DFT results

[PBE0-D3(BJ)//ωB97X-D3(BJ)] gas-phase dissociative electron attachment e⁻ + CrCp(NH2) → CrCp⁻ + NH2 (remark: not checked against measurements): thermochemical threshold at 0 K = 2.73 eV